Simulation summary

According to r²SCAN, MgTeO$_{4}$ in I4$_{1}$md has a total magnetic moment per atom of 0.00 μB per atom. At the r²SCAN level, calcium metasilicate perovskite in I4/mcm shows a total magnetic moment per atom of 0.00 μB per atom. At the r²SCAN level, ScZrN$_{2}$ in R$\bar{3}$m shows a total magnetic moment per atom of 0.00 μB per atom. According to r²SCAN, LuIr$_{3}$B$_{2}$ in P6/mmm has a total magnetic moment per atom of 0.00 μB per atom. According to PBE, Th$_{5}$Ge$_{2}$S$_{3}$ in I4/mmm has a total magnetic moment per atom of 0.00 μB per atom. According to r²SCAN, lithium tellurate in P2/c has a total magnetic moment per atom of 0.00 μB per atom. At the r²SCAN level, BeSi2O5 in Ccc2 shows a total magnetic moment per atom of 0.00 μB per atom. According to PBE, ZrTiAs in P4/nmm has a total magnetic moment per atom of 0.00 μB per atom. At the optB86b-vdW level, Rb$_{4}$In$_{2}$O$_{3}$ in C2/m shows a total magnetic moment per atom of 0.00 μB per atom. According to r2SCAN+rVV10, La$_{3}$Ac$_{2}$Ni$_{6}$Si$_{6}$ in I4/mmm has a total magnetic moment per atom of 0.00 μB per atom. According to r2SCAN+D4, Zr$_{2}$BBr$_{2}$ in R$\bar{3}$m has a total magnetic moment per atom of 0.00 μB per atom. According to r²SCAN, LiY2CCl2 in P-3m1 has a total magnetic moment per atom of 0.00 μB per atom. At the r²SCAN level, SnWO4 in P213 shows a total magnetic moment per atom of 0.00 μB per atom. At the r²SCAN level, Ba$_{4}$Pd$_{11}$Cd$_{2}$ in R$\bar{3}$m shows a total magnetic moment per atom of 0.00 μB per atom. According to r²SCAN, Ni$_{2}$In$_{3}$ in P$\bar{3}$m1 has a total magnetic moment per atom of 0.00 μB per atom. According to rev-vdW-DF2, lithium aluminium hydride in I4$_{1}$/a has a total magnetic moment per atom of 0.00 μB per atom.